Calculated properties

Task: estimate the LAK ΔSCF on r2SCAN geometries result for a Ga atom (with a share of the trapped electrons; neighbours O at 1.85, 1.99 and 2.05 Å; nearest metal Zn at 2.36 Å; 2.46 Å from the defect) at interstitial H (charge -1; as a hydroxyl; nearest metals Ga at 2.5 Å, Ga at 2.6 Å, Zn at 2.6 Å, Zn at 2.9 Å and Zn at 3.4 Å) in amorphous gallium-zinc oxide (1:1 Ga:Zn) (remark: not checked against measurements; a learned potential made the glass; metals trap two of the electrons; includes a lasting rearrangement of the glass; without the cell's charged background, about 0.2 eV higher per unit of positive charge).
Answer: core-level Ga 2p binding-energy shift (relative to its element's mean in the defect-free film) -0.70 eV

Q: What does HSE06 ΔSCF on r2SCAN geometries give for a Ga atom (neighbours O at 1.80, 1.85, 1.88 and 1.90 Å; nearest metal Ga at 3.18 Å) in amorphous indium gallium zinc oxide with an atomic ratio of In:Ga:Zn = 2:3:1 (defect-free, melt-quenched sample 5) (remark: not checked against measurements; a learned potential made the glass)?
A: The core-level Ga 2p binding-energy shift (relative to its element's mean in the defect-free film) is -0.18 eV.

Task: estimate the PBEsol ΔSCF on HSE06 geometries result for a Ga atom (bonded to 1 O at 1.89 Å and 3 N at 1.89 to 1.95 Å; bonded to the added O; 1.5 Å into the GaN from the interface at the N face (000-1) of GaN) at an N dangling bond (backed by three Ga) with O in place of the N (charge 0; 1.1 Å into the GaN from the interface at the N face (000-1) of GaN) in a stack of SiO$_{2}$/GaN system (polar GaN orientations) (remark: atoms' shifts narrowly missed their lab check; one small model of the interface).
Answer: core-level Ga 2p binding-energy shift (relative to the same atom without the defect) 0.19 eV, initial-state part of the Ga 2p shift (relative to the same atom without the defect) 0.09 eV and final-state (screening) part of the Ga 2p shift (relative to the same atom without the defect) 0.10 eV

Task: estimate the r2SCAN ΔSCF result for a Ga atom (neighbours O at 1.85, 1.93, 1.95 and 2.05 Å; H at 1.65 Å; nearest metal Ga at 2.85 Å; 1.65 Å from the defect) at an O vacancy with two H 4.0 and 5.8 Å away (charge +2; as one H on metal and a hydroxyl; the missing O was bonded to 3 Ga; the metals nearest to the vacant site are Ga at 2.1 Å, Ga at 2.2 Å, Ga at 2.6 Å, Ga at 2.8 Å and Ga at 3.0 Å) in amorphous indium-gallium oxide (1:5 In:Ga) (remark: not checked against measurements; a learned potential made the glass; includes a lasting rearrangement of the glass; without the cell's charged background, about 0.2 eV higher per unit of positive charge).
Answer: core-level Ga 2p binding-energy shift (relative to its element's mean in the defect-free film) 0.15 eV

Task: estimate the HSE06 ΔSCF on r2SCAN geometries result for a Ga atom (neighbours O at 1.80, 1.81, 1.86 and 1.89 Å; nearest metal Ga at 2.96 Å) in amorphous Ga-Zn oxide (Ga:Zn = 2:1) (defect-free, quenched sample 4) (remark: not checked against measurements; a learned potential made the glass).
Answer: core-level Ga 2p binding-energy shift (relative to its element's mean in the defect-free film) -0.03 eV

Task: estimate the HSE06 ΔSCF on r2SCAN geometries result for C on O's site next to Ga on Hf's site in HfZrO4 (space group Pc) (polar orthorhombic phase, Hf and Zr in alternate (001) planes, charge +1, on the O site with 2 Hf at 2.12 to 2.24 Å and 2 Zr at 2.15 to 2.26 Å, atom: Ga with 4 O at 1.86 to 2.05 Å and 1 C at 1.93 Å, part of the defect) (remark: such values missed their lab check, which had only other elements).
Answer: core-level Ga 2p binding-energy shift (relative to Ga on Hf's site at charge -1) -0.46 eV

Q: What does r2SCAN ΔSCF give for a Ga atom (neighbours O at 1.83, 1.83 and 1.86 Å; H at 1.56 Å; nearest metal Ga at 3.13 Å; 1.56 Å from the defect) at an O vacancy holding one H (charge +1; as H on metal; the missing O was bonded to 2 In and 2 Ga; nearest metals Ga at 1.6 Å, In at 2.2 Å, In at 2.3 Å, Ga at 2.6 Å and Ga at 3.6 Å) in amorphous In-Ga oxide (In:Ga = 1:1) (remark: not checked against measurements; a learned potential made the glass; without the cell's charged background, about 0.2 eV higher per unit of positive charge)?
A: The core-level Ga 2p binding-energy shift (relative to its element's mean in the defect-free film) is 0.04 eV.

Q: What does HSE06 ΔSCF on r2SCAN geometries give for a Ga atom (neighbours O at 1.83, 1.83, 1.87, 1.97 and 2.32 Å; nearest metal Ga at 2.93 Å) in amorphous indium-gallium oxide (1:2 In:Ga) (defect-free, melt-quenched sample 6) (remark: not checked against measurements; a learned potential made the glass)?
A: The core-level Ga 2p binding-energy shift (relative to its element's mean in the defect-free film) is 0.12 eV.